First-principles data

Formula & Symmetry & Method & Result \\
\hline
Ba-Mg-Zn-Al compound BaMgZn$_{2}$Al$_{2}$ & P-3m1, no. 164 & r2SCAN & a 4.464 angstrom; c 7.949 angstrom \\
NbCuSn & Pnma & r2SCAN & a 6.645 angstrom; unit-cell parameter b 3.910 angstrom; c 7.893 angstrom; mass density 8.912 g cm⁻³; average nearest-neighbor distance ⟨d$_{NN}$⟩ 2.589 angstrom; minimum distance between any two atoms 2.486 angstrom \\